{"compound": "CaTeO3", "space_group": "P21", "system": "(100) surface", "method": "r2SCAN", "E_surf [J m⁻²]": 0.2}
{"compound": "Rh6In5Ga", "space_group": "Cmmm", "method": "r2SCAN", "enthalpy of formation [eV atom⁻¹]": -0.5}
{"compound": "V₂Mo₂O₁₁", "space_group": "Pnma", "method": "r2SCAN+U", "enthalpy of formation [eV atom⁻¹]": -2.1}
{"compound": "HfRh₃B", "space_group": "Pm3̄m", "method": "r2SCAN+rVV10", "rigidity modulus [GPa]": 115, "elastic modulus [GPa]": 298}
{"compound": "Cu₃InBi₂", "space_group": "Cmcm", "method": "r2SCAN+rVV10", "cell volume per atom [Å3/atom]": 20}
{"compound": "Bi₃₁NiO₃₂Se₁₆", "space_group": "P4mm", "method": "r2SCAN", "D_calc [g/cc]": 9.29, "formation energy ΔEcp relative to the most competing phases [meV atom⁻¹]": 19, "cohesive energy [eV atom⁻¹]": 3.61}
{"compound": "Au₃InGa₂Se₆", "space_group": "I4̄", "method": "HSE06+D3", "cell volume per atom [Å3/atom]": 25}
{"compound": "CuAl₅Se₈", "space_group": "F4̄3m", "method": "r2SCAN", "calculated minimum direct band gap [eV]": 1.20}